According to LDA, Mg₂PtSn (P4/mmm) has a DOS within ~0.2 eV of E_F of 0.381 states/eV per atom.

At the rev-vdW-DF2 level, LaSc₂Ga₃ (P4/mmm) (+0.8% (001) biaxial strain) shows a DOS within ~0.2 eV of E_F of 0.520 states/eV per atom, a strain-induced change in total energy of 0.731 meV per atom and a mean in-plane stress σ_∥ (positive = tensile) of 0.761 GPa.

At the PBEsol level, Ba₂Au₂Sn (Immm) shows a DOS within ~0.2 eV of E_F of 0.339 states/eV per atom, a G_VRH of 20.07 GPa, an aggregate Young's modulus Y (VRH) of 52.90 GPa, a VRH Poisson's ratio of 0.318, a polycrystalline P-wave velocity of 2.892 km s⁻¹ and a speed of sound (shear waves, polycrystal) of 1.494 km s⁻¹.

According to LDA, ScTiCuGa (P4mm) has a DOS within ~0.2 eV of E_F of 0.981 states/eV per atom and an average Fermi velocity of 1.880 10⁵ m/s.

At the LDA level, CuAgSn (P4/nmm) shows a DOS within ~0.2 eV of E_F of 0.379 states/eV per atom.

At the HLE17 level, MnFe₂Al₃ (P4/mmm) (external pressure of 4 GPa) shows a DOS within ~0.2 eV of E_F of 0.874 states/eV per atom, a spin polarization near the Fermi level of -60.52 % and a largest local spin magnetic moment μ_spin of 3.277 μB.

At the HSE06 level, CSi2 (C2/m) shows a DOS within ~0.2 eV of E_F of 0.084 states/eV per atom.

At the WC level, Co4Rh (I4/m) (-1% biaxial strain in the (001) plane) shows a DOS within ~0.2 eV of E_F of 1.261 states/eV per atom, a spin polarization near the Fermi level of -60.31 % and a largest local spin magnetic moment μ_spin of 1.784 μB.

According to revTPSS, MgScIrNi (F4̄3m) (constrained to the MgScIrRh lattice) has a DOS within ~0.2 eV of E_F of 0.402 states/eV per atom, an average Fermi velocity of 4.129 10⁵ m/s and a largest local spin magnetic moment μ_spin of 0.000 μB.

According to HISS, NaCl-type InAs (under uniaxial strain of -1.5% in the [110] direction) has a DOS within ~0.2 eV of E_F of 0.446 states/eV per atom, an average Fermi velocity of 9.007 10⁵ m/s, a strain-induced change in total energy of 1.331 meV per atom and a σ (uniaxial, tension positive) of -1.339 GPa.

At the PBEsol level, CaY₂Pt₃ (P4/mmm) shows a DOS within ~0.2 eV of E_F of 0.461 states/eV per atom, a G_VRH of 36.60 GPa, an aggregate Young's modulus Y (VRH) of 97.51 GPa, an elastic stiffness coefficient c11 of 138.4 GPa, an elastic stiffness coefficient c12 of 82.22 GPa and an elastic stiffness coefficient c13 of 72.95 GPa.

At the optB88-vdW level, NiSi2 (Fm-3m) shows a DOS within ~0.2 eV of E_F of 0.304 states/eV per atom and an average Fermi velocity of 7.148 10⁵ m/s.

According to r2SCAN, RaAu₂Br₆ (Immm) (constrained to the RaAu₂Cl₆ lattice) has a DOS within ~0.2 eV of E_F of 0.124 states/eV per atom.

According to optB88-vdW, Nb₂InC (R3m) has a DOS within ~0.2 eV of E_F of 0.431 states/eV per atom and an average Fermi velocity of 4.375 10⁵ m/s.

At the HSE06 level, CTi₂ (P3̄m1) shows a DOS within ~0.2 eV of E_F of 0.427 states/eV per atom and an average Fermi velocity of 3.956 10⁵ m/s.

At the HISS level, Pd (Fm-3m) shows a DOS within ~0.2 eV of E_F of 1.371 states/eV per atom and an average Fermi velocity of 3.920 10⁵ m/s.